Relaxed structures from a DFT study of these cases:
- tetrakis(dimethylamido)hafnium adsorbed on a full inhibitor layer of (3-aminopropyl)triethoxysilane (bound by APTES → SiC9H22NO3* + H*; 1.7 per nm²) on amorphous Si3N4 with 4.3 NH2 and 4.3 NH per nm²
- the reaction [C9H21NO3Si]H* + Hf(NMe2)4 → [C9H21NO3Si]Hf(NMe2)3* + HNMe2 (Hf(NMe2)4 = tetrakis(dimethylamido)hafnium) at a full inhibitor layer of (3-aminopropyl)triethoxysilane (bound by APTES → SiC9H22NO3* + H*; 1.7 per nm²) on amorphous Si3N4 with 4.3 NH2 and 4.3 NH per nm²
- the reaction N-H* + Hf(NMe2)4 → N-Hf(NMe2)3* + HNMe2 (Hf(NMe2)4 = tetrakis(dimethylamido)hafnium) at a full inhibitor layer of (3-aminopropyl)triethoxysilane (bound by APTES → SiC9H22NO3* + H*; 1.7 per nm²) on amorphous Si3N4 with 4.3 NH2 and 4.3 NH per nm²
- tetrakis(dimethylamido)hafnium adsorbed on a full inhibitor layer of (3-aminopropyl)triethoxysilane (bound by APTES → SiC9H22NO3* + H*; 1.7 per nm²), less one molecule per cell, on amorphous Si3N4 with 4.3 NH2 and 4.3 NH per nm²
- the reaction N-H* + Hf(NMe2)4 → N-Hf(NMe2)3* + HNMe2 (Hf(NMe2)4 = tetrakis(dimethylamido)hafnium) at a full inhibitor layer of (3-aminopropyl)triethoxysilane (bound by APTES → SiC9H22NO3* + H*; 1.7 per nm²), less one molecule per cell, on amorphous Si3N4 with 4.3 NH2 and 4.3 NH per nm²
- the reaction [C9H21NO3Si]H* + Hf(NMe2)4 → [C9H21NO3Si]Hf(NMe2)3* + HNMe2 (Hf(NMe2)4 = tetrakis(dimethylamido)hafnium) at a full inhibitor layer of (3-aminopropyl)triethoxysilane (bound by APTES → SiC9H22NO3* + H*; 1.7 per nm²), less one molecule per cell, on amorphous Si3N4 with 4.3 NH2 and 4.3 NH per nm²

They can include metastable forms and reference structures, such as a clean host or a free molecule. Learned potentials proposed many of the starting structures, and made any amorphous part.

A slab (C24H91HfN51O6Si33), relaxed in r2SCAN+rVV10 with the first 39 atoms held:
206
Lattice="10.7284 0 0 0.5929 10.8538 0 0 0 32.5" pbc="T T F"
H 2.188 4.547 6
H 5.754 2.33 6.18
H 10.494 4.261 6.169
H 3.997 7.335 6.398
H 6.981 8.052 6.418
H 3.483 2.948 6.589
H 6.258 10.457 6.727
H 5.228 4.859 6.786
Si 1.007 4.577 6.898
H 1.956 8.568 7.009
H 10.335 1.802 7.179
N 3.734 6.919 7.282
Si 5.192 1.868 7.478
N 3.711 2.662 7.536
N 8.811 6.255 7.483
H 2.967 10.382 7.474
N 5.474 0.144 7.553
H 8.732 0.884 7.606
H 11.187 8.916 7.608
N 0.959 6.191 7.706
Si 7.428 7.49 7.714
N 8.138 0.096 7.828
Si 4.791 5.75 7.882
Si 2.231 7.385 7.867
N 10.335 8.554 8.019
N 1.193 3.546 8.275
Si 10.277 6.88 8.401
N 3.258 10.443 8.433
Si 10.619 2.415 8.501
N 6.178 6.616 8.522
Si 6.697 0.455 8.707
N 6.376 2.136 8.839
Si 2.889 3.427 8.774
Si 9.291 9.658 8.783
Si 8.696 4.95 8.914
N 7.897 8.588 8.904
N 9.094 3.269 8.985
N 3.942 4.813 9.137
N 2.371 7.853 9.543
Si 2.231 0.785 9.617
N 0.516 1.17 9.556
Si 3.469 9.247 9.621
Si 7.545 3.02 9.785
N 9.803 5.945 9.786
N 7.258 4.728 9.873
N 3.071 2.232 10.013
N 4.946 8.59 10.007
Si 6.6 8.915 10.012
Si 6.424 6.192 10.208
N 6.994 10.536 10.338
N 9.5 10.694 10.284
Si 10.411 0.351 10.841
N 3.335 10.524 10.813
Si 3.933 5.009 10.858
Si 1.987 7.012 11.096
N 6.977 7.612 11.105
N 5.03 6.206 11.242
N 2.318 5.272 11.306
N 0.85 9.682 11.282
N 8.073 2.541 11.35
H 1.846 9.664 11.425
Si 10.077 5.745 11.451
Si 8.305 10.423 11.498
Si 4.697 7.867 11.62
Si 3.582 2.326 11.697
N 0.407 7.059 11.701
H 5.544 3.617 11.753
N 4.538 3.706 11.758
N 10.582 4.131 11.871
H 7.423 2.067 11.966
N 3.009 7.92 12.157
N 9.004 8.936 12.222
N 10.427 1.302 12.306
Si 9.534 2.808 12.292
Si 10.69 8.628 12.271
Si 4.121 10.53 12.346
N 4.481 1.082 12.459
Si 1.496 4.204 12.465
N 8.751 6.073 12.48
Si 7.981 7.583 12.471
N 2.136 2.564 12.618
N 5.09 9.156 12.71
N 7.154 0.35 12.963
H 8.572 5.427 13.239
H 5.975 9.233 13.203
Si 1.182 1.224 13.287
N 2.739 10.583 13.391
Si 2.422 8.846 13.619
H 7.745 0.011 13.719
Si 5.731 1.122 13.659
H 5.316 3.467 13.788
N 0.709 8.735 13.833
H 6.94 3.216 13.932
N 8.953 3.178 13.899
N 7.147 7.839 13.939
N 1.573 4.952 14.008
N 6.017 2.813 14.134
H 2.103 5.805 14.139
H 6.364 7.242 14.158
H 9.645 3.694 14.435
H 0.473 7.936 14.418
H 8.727 2.366 14.463
H 6.549 5.165 14.641
H 7.752 7.876 14.748
H 1.638 4.352 14.818
H 4.099 7.763 14.81
N 0.701 1.675 14.881
N 3.124 8.004 14.929
H 10.596 1.204 15.214
N 5.461 0.635 15.252
H 5.059 9.625 15.386
H 1.432 1.508 15.562
C 6.684 5.451 15.686
H 6.785 9.567 15.662
H 7.749 5.725 15.81
H 6.113 6.381 15.86
C 5.889 10.169 15.852
H 8.058 0.164 16.009
H 9.71 7.164 15.983
H 3.191 2.925 16.078
C 2.733 8.037 16.328
H 1.668 8.261 16.399
H 10.045 8.865 16.354
Hf 5.887 2.376 16.459
H 8.39 8.259 16.461
H 10.807 3.587 16.59
N 6.256 4.431 16.585
H 2.355 5.935 16.559
C 9.436 8.003 16.631
H 4.037 6.376 16.682
H 9.908 5.103 16.757
H 3.25 8.835 16.882
C 8.276 0.448 17.043
H 9.086 3.554 17.027
C 3.029 6.687 16.984
H 9.363 0.629 17.127
C 3.077 2.764 17.162
C 10.028 4.096 17.163
H 2.308 1.98 17.297
N 7.519 1.611 17.439
C 5.668 10.18 17.37
H 2.668 3.691 17.59
H 6.779 8.341 17.648
H 4.675 10.58 17.599
H 5.057 8.111 17.686
H 8.647 10.433 17.682
H 5.787 0.015 17.834
N 4.328 2.374 17.759
C 6.283 4.964 17.934
H 5.729 5.91 18.013
C 5.844 8.796 18.001
C 9.646 7.653 18.087
H 7.31 5.182 18.285
H 9.11 6.729 18.34
O 11.04 7.52 18.31
C 2.934 6.699 18.518
C 10.406 4.158 18.626
H 5.825 4.273 18.646
H 9.253 8.443 18.734
C 7.811 1.932 18.823
O 0.877 4.89 18.82
H 3.553 5.898 18.936
H 3.353 7.628 18.909
H 8.893 2.017 18.994
H 10.595 3.152 19.014
H 7.355 2.877 19.122
Si 1.216 6.45 19.13
C 4.202 2.1 19.164
H 9.588 4.585 19.222
H 2.633 9.786 19.247
H 3.495 1.281 19.358
H 7.443 1.143 19.497
H 5.159 1.798 19.595
H 3.839 2.982 19.722
Si 5.999 8.813 19.846
O 7.444 9.529 20.13
O 5.954 7.253 20.346
C 2.509 9.945 20.322
H 1.918 0.166 20.511
H 1.538 9.537 20.61
H 9.736 10.753 20.626
O 1.078 6.718 20.746
O 4.901 9.686 20.693
H 3.509 8.167 20.998
H 9.907 9.04 21.022
H 5.355 4.791 21.088
H 9.208 6.054 21.05
C 3.604 9.253 21.104
H 0.644 4.779 21.33
C 9.455 9.98 21.343
H 3.956 5.82 21.425
C 7.95 9.853 21.422
C 4.97 5.573 21.746
C 0.531 5.807 21.692
C 5.863 6.793 21.689
H 7.493 10.79 21.76
C 9.801 6.114 21.968
H 6.87 6.545 22.043
H 7.672 9.075 22.145
H 3.509 9.485 22.169
H 5.471 7.585 22.34
H 9.869 10.246 22.319
H 9.688 7.119 22.377
H 1.118 5.902 22.61
H 9.391 5.399 22.686
H 4.925 5.179 22.763

A slab (C17H75HfN51O3Si32), relaxed in r2SCAN+rVV10 with the first 39 atoms held:
179
Lattice="10.7284 0 0 0.5929 10.8538 0 0 0 30" pbc="T T F"
H 2.188 4.547 6
H 5.754 2.33 6.18
H 10.494 4.261 6.169
H 3.997 7.335 6.398
H 6.981 8.052 6.417
H 3.483 2.948 6.589
H 6.258 10.457 6.727
H 5.228 4.859 6.786
Si 1.007 4.577 6.898
H 1.956 8.568 7.009
H 10.335 1.802 7.178
N 3.734 6.919 7.282
Si 5.192 1.868 7.478
N 3.711 2.662 7.536
N 8.811 6.255 7.483
H 2.967 10.382 7.474
N 5.474 0.144 7.553
H 8.732 0.884 7.606
H 11.187 8.916 7.608
N 0.959 6.191 7.706
Si 7.428 7.49 7.714
N 8.138 0.096 7.828
Si 4.791 5.75 7.882
Si 2.231 7.385 7.867
N 10.335 8.554 8.019
N 1.193 3.546 8.275
Si 10.277 6.88 8.401
N 3.258 10.443 8.433
Si 10.619 2.415 8.501
N 6.178 6.616 8.522
Si 6.697 0.455 8.707
N 6.376 2.136 8.839
Si 2.889 3.427 8.774
Si 9.291 9.658 8.783
Si 8.696 4.95 8.914
N 7.897 8.588 8.904
N 9.094 3.269 8.985
N 3.942 4.813 9.137
N 2.371 7.853 9.543
N 0.543 1.178 9.548
Si 2.256 0.794 9.606
Si 3.478 9.254 9.626
N 9.804 5.961 9.788
Si 7.493 3.024 9.86
N 7.282 4.748 9.907
N 3.083 2.251 9.985
N 4.963 8.617 10.007
Si 6.61 8.927 10.005
Si 6.411 6.197 10.222
N 7.061 10.53 10.33
N 9.572 10.652 10.26
Si 10.463 0.346 10.832
Si 3.943 5.035 10.83
N 3.378 10.551 10.805
Si 2.042 7.046 11.139
N 5.007 6.24 11.236
N 6.914 7.649 11.167
N 2.337 5.295 11.333
N 0.905 9.677 11.275
Si 10.077 5.755 11.449
N 7.755 2.453 11.49
H 1.897 9.688 11.458
Si 8.41 10.316 11.456
Si 3.636 2.396 11.618
N 4.656 3.72 11.603
N 0.453 7.039 11.736
Si 4.808 7.916 11.651
N 10.516 4.104 11.856
N 4.677 1.19 12.236
N 3.09 7.96 12.224
N 9.036 8.831 12.172
N 10.434 1.328 12.281
Si 9.402 2.764 12.315
Si 10.729 8.615 12.261
Si 4.261 10.651 12.295
Si 1.448 4.19 12.39
Si 6.382 1.692 12.542
H 5.058 3.985 12.495
N 8.788 6.069 12.524
Si 7.958 7.538 12.536
N 2.188 2.623 12.557
N 5.202 9.263 12.716
N 7.215 0.219 12.853
H 6.155 9.595 12.852
H 8.456 5.298 13.095
Si 1.235 1.303 13.246
N 2.855 10.726 13.346
Si 2.486 8.987 13.61
H 7.64 0.026 13.748
H 3.801 5.536 13.799
N 0.767 8.848 13.777
N 6.183 2.65 13.931
N 8.982 3.174 13.926
N 1.4 4.94 14.024
H 1.964 5.791 14.042
N 7.097 7.52 14.006
H 6.797 3.414 14.16
H 0.448 5.26 14.191
H 5.405 4.984 14.255
H 6.368 8.167 14.256
H 5.275 2.722 14.373
H 8.429 2.51 14.454
H 0.528 8.203 14.522
H 9.687 3.578 14.562
C 4.444 5.34 14.656
H 7.541 7.112 14.815
N 0.902 1.778 14.894
H 10.648 1.846 15.136
H 4.696 6.313 15.11
H 4.021 8.07 15.113
N 3.083 8.442 15.118
H 8.681 9.616 15.272
H 1.328 1.145 15.565
N 3.865 4.441 15.623
H 8.773 5.367 15.599
H 10.31 6.264 15.722
H 6.218 9.882 15.681
H 6.418 0.603 15.826
H 0.748 9.611 15.974
H 3.099 10.343 16.053
H 3.69 1.378 16.245
Hf 1.857 3.999 16.234
C 9.7 5.483 16.193
H 5.67 3.534 16.346
N 10.428 4.237 16.305
C 2.841 9.304 16.287
C 8.297 9.779 16.287
C 6.942 10.458 16.266
H 8.674 3.046 16.593
C 4.881 4.235 16.659
H 8.227 8.796 16.767
C 1.395 9.262 16.78
H 5.388 5.179 16.91
H 1.119 8.22 16.982
O 9.235 10.595 16.98
C 9.639 3.294 17.073
H 3.721 6.513 17.084
H 3.513 8.994 17.091
H 10.177 2.356 17.238
H 9.392 5.886 17.171
C 3.457 1.502 17.309
H 6.552 10.558 17.281
N 2.362 2.425 17.511
H 4.443 3.855 17.581
N 1.938 5.531 17.626
H 3.237 0.511 17.73
H 0.891 0.321 17.8
H 4.383 1.841 17.803
C 3.079 6.366 17.949
C 1.131 10.153 18.001
H 9.375 3.684 18.071
H 7.151 1.917 18.33
H 2.74 7.355 18.288
Si 10.041 10.245 18.359
H 10.841 5.037 18.566
C 0.952 5.72 18.673
H 0.556 6.747 18.665
H 3.687 5.951 18.77
C 2.099 2.553 18.933
O 9.398 8.823 18.871
H 1.686 9.808 18.882
H 1.205 3.147 19.123
H 1.937 1.569 19.398
C 7.252 2.024 19.412
O 9.197 0.558 19.476
H 2.94 3.028 19.47
H 7.855 2.909 19.617
H 8.936 6.33 19.643
H 1.39 5.554 19.671
H 6.258 2.176 19.838
H 7.844 10.768 19.843
C 7.891 0.791 20.013
H 7.633 7.372 20.233
C 9.572 8.31 20.191
H 10.622 8.036 20.346
C 8.682 7.102 20.371
H 9.323 9.086 20.925
H 8.006 0.907 21.095
H 8.806 6.686 21.373

A slab (C17H75HfN51O3Si32), relaxed in r2SCAN+rVV10 with the first 39 atoms held:
179
Lattice="10.7284 0 0 0.5929 10.8538 0 0 0 30" pbc="T T F"
H 2.188 4.547 6
H 5.754 2.33 6.18
H 10.494 4.261 6.169
H 3.997 7.335 6.398
H 6.981 8.052 6.417
H 3.483 2.948 6.589
H 6.258 10.457 6.727
H 5.228 4.859 6.786
Si 1.007 4.577 6.898
H 1.956 8.568 7.009
H 10.335 1.802 7.178
N 3.734 6.919 7.282
Si 5.192 1.868 7.478
N 3.711 2.662 7.536
N 8.811 6.255 7.483
H 2.967 10.382 7.474
N 5.474 0.144 7.553
H 8.732 0.884 7.606
H 11.187 8.916 7.608
N 0.959 6.191 7.706
Si 7.428 7.49 7.714
N 8.138 0.096 7.828
Si 4.791 5.75 7.882
Si 2.231 7.385 7.867
N 10.335 8.554 8.019
N 1.193 3.546 8.275
Si 10.277 6.88 8.401
N 3.258 10.443 8.433
Si 10.619 2.415 8.501
N 6.178 6.616 8.522
Si 6.697 0.455 8.707
N 6.376 2.136 8.839
Si 2.889 3.427 8.774
Si 9.291 9.658 8.783
Si 8.696 4.95 8.914
N 7.897 8.588 8.904
N 9.094 3.269 8.985
N 3.942 4.813 9.137
N 2.371 7.853 9.543
N 0.543 1.178 9.549
Si 2.256 0.794 9.606
Si 3.478 9.254 9.627
N 9.804 5.962 9.789
Si 7.493 3.024 9.858
N 7.283 4.748 9.907
N 3.082 2.251 9.986
N 4.964 8.617 10.005
Si 6.611 8.927 10.005
Si 6.412 6.198 10.221
N 7.062 10.531 10.33
N 9.574 10.651 10.26
Si 10.464 0.345 10.833
Si 3.943 5.035 10.83
N 3.379 10.551 10.805
Si 2.043 7.046 11.137
N 5.008 6.239 11.235
N 6.914 7.65 11.169
N 2.338 5.294 11.336
N 0.906 9.677 11.279
Si 10.076 5.756 11.448
N 7.755 2.452 11.487
H 1.899 9.687 11.459
Si 8.412 10.315 11.456
Si 3.635 2.397 11.619
N 4.657 3.72 11.602
Si 4.81 7.917 11.649
N 0.453 7.038 11.737
N 10.515 4.103 11.852
N 4.676 1.19 12.235
N 3.091 7.962 12.218
N 9.039 8.832 12.174
N 10.434 1.327 12.283
Si 9.401 2.763 12.312
Si 10.732 8.614 12.265
Si 4.261 10.651 12.294
Si 1.445 4.19 12.391
Si 6.382 1.691 12.538
H 5.056 3.986 12.495
N 8.788 6.07 12.526
Si 7.959 7.54 12.539
N 2.188 2.624 12.56
N 5.203 9.264 12.714
H 6.156 9.597 12.847
N 7.213 0.218 12.851
H 8.457 5.298 13.095
Si 1.236 1.304 13.248
N 2.855 10.727 13.347
Si 2.491 8.985 13.605
H 7.64 0.031 13.746
H 3.776 5.512 13.8
N 0.773 8.842 13.781
N 6.185 2.648 13.929
N 8.981 3.174 13.922
N 1.383 4.933 14.027
N 7.1 7.525 14.012
H 1.953 5.779 14.059
H 6.794 3.418 14.153
H 0.431 5.26 14.183
H 5.374 4.95 14.259
H 6.383 8.184 14.264
H 8.427 2.51 14.448
H 5.276 2.718 14.367
H 0.539 8.192 14.523
H 9.686 3.572 14.56
C 4.417 5.315 14.659
H 7.557 7.131 14.822
N 0.901 1.779 14.9
H 10.646 1.824 15.144
H 4.676 6.286 15.109
H 4.058 8.062 15.056
N 3.117 8.424 15.095
H 8.783 9.7 15.265
H 1.337 1.147 15.566
N 3.832 4.426 15.631
H 8.765 5.37 15.575
H 10.304 6.257 15.734
H 6.326 9.972 15.707
H 6.528 0.691 15.847
H 0.81 9.584 15.99
H 3.164 10.31 16.062
Hf 1.825 3.978 16.241
C 9.678 5.479 16.189
H 3.733 1.396 16.32
N 10.397 4.23 16.316
C 2.903 9.268 16.28
C 8.411 9.864 16.284
C 7.057 10.545 16.284
H 5.627 3.501 16.356
H 8.638 3.036 16.558
C 4.851 4.219 16.663
H 8.345 8.882 16.764
C 1.463 9.225 16.786
H 5.374 5.159 16.896
H 1.184 8.182 16.981
O 9.362 10.678 16.963
C 9.589 3.288 17.064
H 3.694 6.482 17.1
H 3.582 8.939 17.071
H 10.124 2.353 17.247
H 9.351 5.881 17.162
H 6.683 10.642 17.305
C 3.451 1.508 17.373
N 2.334 2.413 17.53
H 4.414 3.86 17.594
N 1.899 5.518 17.633
H 1.022 0.265 17.816
H 3.233 0.51 17.777
H 4.349 1.86 17.91
C 3.05 6.336 17.964
C 1.226 10.109 18.013
H 9.294 3.684 18.053
H 2.726 7.327 18.311
Si 10.147 10.328 18.354
H 10.788 5.052 18.561
C 0.91 5.721 18.674
H 0.531 6.756 18.669
H 7.741 1.774 18.794
H 3.652 5.908 18.782
C 2.021 2.551 18.942
O 9.394 8.992 18.934
H 1.766 9.741 18.893
H 1.108 3.127 19.096
O 9.423 0.731 19.388
H 1.861 1.571 19.415
H 2.832 3.051 19.499
C 8.172 1.342 19.705
H 1.34 5.547 19.674
H 8.977 6.49 19.704
H 7.47 0.584 20.074
C 9.608 8.472 20.245
H 7.679 7.52 20.324
H 9.106 3.155 20.381
C 8.732 7.257 20.441
H 10.664 8.205 20.371
C 8.399 2.409 20.749
H 7.461 2.911 20.992
H 9.372 9.244 20.987
H 8.878 6.838 21.438
H 8.808 1.973 21.661

A slab (C9H51N47O3Si32), relaxed in r2SCAN+rVV10 with the first 39 atoms held:
142
Lattice="10.7284 0 0 0.5929 10.8538 0 0 0 30" pbc="T T F"
H 2.188 4.547 6
H 5.754 2.33 6.18
H 10.494 4.261 6.169
H 3.997 7.335 6.398
H 6.981 8.052 6.417
H 3.483 2.948 6.589
H 6.258 10.457 6.727
H 5.228 4.859 6.786
Si 1.007 4.577 6.898
H 1.956 8.568 7.009
H 10.335 1.802 7.178
N 3.734 6.919 7.282
Si 5.192 1.868 7.478
N 3.711 2.662 7.536
N 8.811 6.255 7.483
H 2.967 10.382 7.474
N 5.474 0.144 7.553
H 8.732 0.884 7.606
H 11.187 8.916 7.608
N 0.959 6.191 7.706
Si 7.428 7.49 7.714
N 8.138 0.096 7.828
Si 4.791 5.75 7.882
Si 2.231 7.385 7.867
N 10.335 8.554 8.019
N 1.193 3.546 8.275
Si 10.277 6.88 8.401
N 3.258 10.443 8.433
Si 10.619 2.415 8.501
N 6.178 6.616 8.522
Si 6.697 0.455 8.707
N 6.376 2.136 8.839
Si 2.889 3.427 8.774
Si 9.291 9.658 8.783
Si 8.696 4.95 8.914
N 7.897 8.588 8.904
N 9.094 3.269 8.985
N 3.942 4.813 9.137
N 2.371 7.853 9.543
N 0.539 1.171 9.549
Si 2.254 0.796 9.606
Si 3.476 9.254 9.627
N 9.794 5.976 9.791
Si 7.494 3.024 9.854
N 7.284 4.747 9.909
N 3.076 2.254 9.991
N 4.965 8.618 9.996
Si 6.612 8.929 10.004
Si 6.413 6.196 10.22
N 7.065 10.531 10.335
N 9.578 10.631 10.264
Si 10.466 0.332 10.836
Si 3.932 5.04 10.831
N 3.38 10.555 10.804
Si 2.035 7.033 11.135
N 5.009 6.239 11.232
N 6.922 7.65 11.167
N 2.314 5.284 11.299
N 0.909 9.668 11.309
Si 10.066 5.756 11.449
N 7.754 2.449 11.484
H 1.901 9.687 11.487
Si 8.416 10.313 11.463
Si 3.625 2.398 11.629
N 4.633 3.73 11.618
Si 4.804 7.915 11.636
N 10.499 4.099 11.807
N 0.45 7.03 11.763
N 3.095 7.946 12.208
N 9.047 8.84 12.217
N 4.676 1.198 12.251
N 10.423 1.311 12.281
Si 9.41 2.756 12.294
Si 10.744 8.607 12.303
Si 4.257 10.653 12.296
Si 1.425 4.177 12.381
Si 6.386 1.703 12.534
H 5.083 3.968 12.496
N 8.784 6.075 12.538
Si 7.957 7.545 12.543
N 2.178 2.61 12.572
N 5.209 9.267 12.692
H 6.163 9.605 12.804
N 7.208 0.224 12.855
H 8.421 5.299 13.081
Si 1.235 1.292 13.28
N 2.851 10.692 13.348
Si 2.534 8.957 13.609
H 7.628 0.023 13.75
N 0.813 8.817 13.825
N 6.204 2.747 13.867
N 9.02 3.231 13.921
N 1.332 4.792 14.011
N 7.073 7.545 14.016
H 0.989 5.745 14.072
H 6.949 3.35 14.185
H 6.361 8.229 14.219
H 9.81 3.726 14.325
H 5.437 2.628 14.508
H 2.202 4.748 14.529
H 8.772 2.482 14.558
H 0.581 8.171 14.571
H 7.573 7.271 14.849
N 0.915 1.758 14.89
H 4.115 7.808 14.856
H 0.889 2.758 15.045
N 3.288 8.358 15.038
H 9.713 10.438 15.166
H 0.198 1.299 15.438
H 7.317 10.062 15.826
H 7.108 0.932 15.939
H 3.952 10.181 15.929
H 1.438 9.893 15.95
C 3.444 9.242 16.197
C 9.396 10.475 16.216
C 7.925 10.8 16.356
H 9.609 9.493 16.65
C 2.08 9.59 16.782
O 9.589 0.628 16.862
H 9.632 3.394 16.984
H 4.057 8.739 16.952
H 1.628 8.68 17.198
H 2.008 0.738 17.375
H 7.636 10.794 17.408
C 2.097 10.722 17.81
C 9.669 3.837 17.98
H 10.629 4.342 18.095
H 8.871 4.579 18.059
Si 10.503 0.395 18.21
H 2.662 10.449 18.708
H 8.541 2.252 18.916
O 10.578 1.83 18.974
C 9.502 2.766 19.038
H 10.196 7.429 18.993
O 10.27 10.095 19.028
H 1.129 9.063 19.878
H 9.519 3.205 20.039
C 10.044 7.906 19.963
C 10.783 9.224 20.027
H 8.975 8.065 20.105
H 10.402 7.227 20.739
H 10.652 9.691 21.009

A slab (C17H75HfN51O3Si32), relaxed in r2SCAN+rVV10 with the first 39 atoms held:
179
Lattice="10.7284 0 0 0.5929 10.8538 0 0 0 30" pbc="T T F"
H 2.188 4.547 6
H 5.754 2.33 6.18
H 10.494 4.261 6.169
H 3.997 7.335 6.398
H 6.981 8.052 6.417
H 3.483 2.948 6.589
H 6.258 10.457 6.727
H 5.228 4.859 6.786
Si 1.007 4.577 6.898
H 1.956 8.568 7.009
H 10.335 1.802 7.178
N 3.734 6.919 7.282
Si 5.192 1.868 7.478
N 3.711 2.662 7.536
N 8.811 6.255 7.483
H 2.967 10.382 7.474
N 5.474 0.144 7.553
H 8.732 0.884 7.606
H 11.187 8.916 7.608
N 0.959 6.191 7.706
Si 7.428 7.49 7.714
N 8.138 0.096 7.828
Si 4.791 5.75 7.882
Si 2.231 7.385 7.867
N 10.335 8.554 8.019
N 1.193 3.546 8.275
Si 10.277 6.88 8.401
N 3.258 10.443 8.433
Si 10.619 2.415 8.501
N 6.178 6.616 8.522
Si 6.697 0.455 8.707
N 6.376 2.136 8.839
Si 2.889 3.427 8.774
Si 9.291 9.658 8.783
Si 8.696 4.95 8.914
N 7.897 8.588 8.904
N 9.094 3.269 8.985
N 3.942 4.813 9.137
N 2.371 7.853 9.543
N 0.542 1.171 9.541
Si 2.252 0.793 9.604
Si 3.481 9.254 9.628
N 9.799 5.974 9.79
Si 7.497 3.019 9.859
N 7.284 4.747 9.908
N 3.08 2.248 9.983
N 4.965 8.619 10.015
Si 6.615 8.925 10.007
Si 6.415 6.194 10.222
N 7.061 10.528 10.333
N 9.575 10.635 10.26
Si 10.461 0.343 10.827
Si 3.949 5.035 10.83
N 3.38 10.553 10.809
Si 2.048 7.048 11.146
N 5.01 6.24 11.239
N 6.919 7.646 11.173
N 0.908 9.675 11.285
N 2.349 5.297 11.355
Si 10.086 5.748 11.444
N 7.753 2.428 11.469
H 1.901 9.686 11.463
Si 8.412 10.312 11.458
Si 3.654 2.388 11.606
N 4.664 3.715 11.585
Si 4.815 7.917 11.657
N 10.531 4.094 11.805
N 0.463 7.033 11.755
N 4.687 1.19 12.248
N 3.095 7.964 12.234
N 9.042 8.826 12.181
N 10.44 1.322 12.268
Si 10.734 8.612 12.269
Si 4.266 10.652 12.299
Si 9.397 2.778 12.376
Si 1.44 4.166 12.358
Si 6.41 1.698 12.523
H 5.113 3.955 12.461
N 8.803 6.054 12.534
Si 7.971 7.523 12.537
N 2.205 2.612 12.553
N 5.205 9.263 12.731
N 7.207 0.205 12.858
H 6.16 9.602 12.852
H 8.525 5.274 13.129
Si 1.232 1.295 13.209
N 2.847 10.723 13.355
Si 2.487 8.99 13.621
H 7.695 0.066 13.731
H 3.686 5.607 13.77
N 0.768 8.849 13.8
N 6.24 2.725 13.863
N 9.095 3.208 13.964
N 7.111 7.511 14.012
H 6.929 3.438 14.06
N 1.352 4.817 14.057
H 5.301 5.018 14.145
H 1.841 5.71 14.121
H 0.366 5.047 14.179
H 6.388 8.161 14.267
H 5.378 2.805 14.379
H 8.479 2.562 14.451
H 0.528 8.178 14.521
C 4.371 5.399 14.589
N 0.824 1.838 14.843
H 10.569 2.155 14.769
H 7.528 7.059 14.811
H 3.622 1.66 14.868
H 4.656 6.36 15.038
H 4.081 8.099 15.029
N 3.12 8.397 15.107
H 9.939 3.844 15.297
H 9.221 9.857 15.357
H 6.706 10.02 15.397
H 0.891 1.076 15.513
N 3.841 4.505 15.591
H 3.967 0.3 15.919
H 6.838 0.685 15.922
C 3.882 1.394 15.896
H 10.513 6.118 15.868
H 4.887 1.788 16.104
Hf 2.003 3.63 16.082
H 0.817 9.533 16.127
H 5.805 3.973 16.23
C 7.312 10.483 16.178
N 10.317 4.05 16.272
C 8.66 9.815 16.3
H 8.906 5.632 16.444
C 2.883 9.059 16.396
H 3.169 10.117 16.381
C 4.867 4.397 16.624
C 9.985 5.451 16.554
H 8.551 8.759 16.571
N 2.921 1.92 16.847
H 8.424 3.272 16.837
H 1.087 7.97 16.884
C 1.436 9.01 16.861
H 9.765 2.127 16.995
H 5.124 5.393 17.022
C 9.483 3.176 17.116
H 3.514 8.573 17.149
H 6.768 10.422 17.124
H 3.041 6.316 17.3
O 9.416 10.5 17.298
H 4.538 3.783 17.461
H 10.284 5.723 17.566
N 1.952 4.623 17.88
C 3.335 1.567 18.185
H 9.581 3.443 18.165
C 2.579 5.888 18.19
C 1.246 9.677 18.228
H 1.686 10.682 18.205
H 3.415 0.474 18.299
H 4.331 1.974 18.44
H 1.841 6.615 18.567
Si 10.171 9.848 18.588
H 7.553 1.639 18.759
O 9.422 8.407 18.84
H 2.629 1.923 18.934
H 0.843 3.124 18.866
C 1.266 4.115 19.043
H 3.349 5.786 18.973
H 1.776 9.128 19.015
H 8.538 5.932 19.219
H 0.442 4.774 19.373
C 7.636 1.662 19.846
H 1.953 4.023 19.901
H 10.648 7.11 19.885
O 9.985 10.837 19.874
C 9.669 7.596 19.986
H 8.35 2.439 20.126
C 8.575 6.561 20.11
H 7.964 10.39 20.091
H 7.603 7.043 20.228
H 6.661 1.921 20.265
C 8.092 0.316 20.369
H 9.706 8.223 20.885
H 8.754 5.922 20.977
H 8.16 0.329 21.461
